## Mo$_2$SSe$_2$Te (Pm, No. 6), ε$_{biax}$ = +1% in the (001) plane
r²SCAN+D3(BJ) results
lowest q = 0 optical phonon frequency ν$_{opt}$ (minus sign if imaginary): 104.4 cm^-1

## Sr$_7$CaAs$_4$ (R3m, No. 160)
optB88-vdW results
near-Fermi-level density of states (DOS, window half-width ≈ 0.4 eV): 0.585 states/eV per atom

## ZnAl$_2$SiP$_4$ (I-42m, No. 121)
B3LYP+SOC results
computed smallest direct gap: 2.856 eV

## CH$_2$As$_4$ (Pm, No. 6)
rVV10 results
average distance from the As site to its first coordination shell: 2.284 Å

## NaAgPtBr$_6$ (P312, No. 149)
r2SCAN results
heat of formation: -0.80 eV per atom

## RbScF$_2$Cl$_2$ (P4/mmm, No. 123)
r²SCAN+D3(BJ) results
average ε$_∞$: 2.563
mean long-wavelength refractive index: 1.601
n$_e$ − n$_o$: 0.126

## ScGaAl$_2$N$_4$ (P3m1, No. 156), uniaxially strained by -0.5% along [0001]
r²SCAN0 results
computed band-gap energy: 5.09 eV

## Mg$_3$Sc$_3$Rh$_2$ (P-62m, No. 189)
PBEsol results
cell volume per atom: 19.3 Å³ per atom

## LuAu$_2$In$_2$ (I4/mmm, No. 139)
PBEsol results
lowest q = 0 optical phonon frequency ν$_{opt}$ (minus sign if imaginary): 33.81 cm^-1

## Y$_3$BiSe$_4$F$_4$ (P3m1, No. 156)
rVV10 results
heat of formation: -2.55 eV per atom

## La$_3$Zn$_3$SiGe$_2$ (R32, No. 155)
HSEsol results
near-Fermi-level density of states (DOS, window half-width ≈ 0.4 eV): 0.505 states/eV per atom
max. Γ phonon freq. (computed cell): 329.7 cm^-1
formation energy referenced to the P-6m2 phases of LaZnSi and LaZnGe: -0.518 meV atom⁻¹

## Ba$_2$SrCd$_2$ (P-3m1, No. 164)
HISS+SOC results
cell volume per atom: 44.3 Å³ per atom

## Mo4CoP (I422)
PBEsol results
near-Fermi-level density of states (DOS, window half-width ≈ 0.2 eV): 0.925 states/eV per atom
Hill shear modulus: 112.7 GPa
Young's modulus (Voigt–Reuss–Hill average): 299.1 GPa
elastic constant C$_{11}$: 418.9 GPa
elastic constant C$_{12}$: 218.9 GPa
elastic constant C$_{13}$: 229.8 GPa

## CaZn$_2$Si$_2$ (I4/mmm, No. 139)
HSE06 results
near-Fermi-level density of states (DOS, window half-width ≈ 0.2 eV): 0.156 states/eV per atom

## SrMgAg$_2$ (R-3m, No. 166)
HISS results
lowest q = 0 optical phonon frequency ν$_{opt}$ (minus sign if imaginary): 78.92 cm^-1

## wurtzite-stannite Cu$_2$CdSiSe$_4$, uniaxially strained by +1% along [010]
PBEsol results
remark: without LO-TO splitting
highest-frequency Γ mode without LO–TO splitting: 403 cm^-1